crystal & space group & functional & remark & formation energy [eV per atom] \\
\hline
Mg-Zn-In compound Mg$_{4}$ZnIn$_{5}$ & P4/mmm & BEEF-vdW & doubtful: it includes the strain energy of another functional's geometry & -0.02 \\
Rb$_{2}$In$_{2}$As$_{2}$O & C2/m & r2SCAN & - & -0.93 \\
Sr-Ag-Al compound SrAg$_{2}$Al$_{2}$ & I4/mmm & PBEsol & - & -0.26 \\
La-Au-Ag-Ga compound LaAu$_{4}$AgGa$_{2}$ & R$\bar{3}$m & PET-OMAD-S (machine-learned potential) & - & -0.37 \\
titanium vanadium aluminum nitride Ti$_{5}$V$_{3}$Al$_{2}$N$_{6}$ & P3m1 & PET-OMat-S (machine-learned potential) & - & -1.31 \\
hafnium niobium cobalt antimonide Hf$_{3}$Nb$_{3}$CoSb$_{2}$ & P$\bar{6}$2m & HSE06 & - & -0.33 \\
Al5PAsSb3 & Imm2 & PET-MAD-S 1.6 (machine-learned potential) & - & -0.38 \\
magnesium lanthanum zinc silicide MgLa$_{2}$Zn$_{4}$Si$_{3}$ & P$\bar{4}$m2 & vdW-DF2 & doubtful: it includes the strain energy of another functional's geometry & -0.29 \\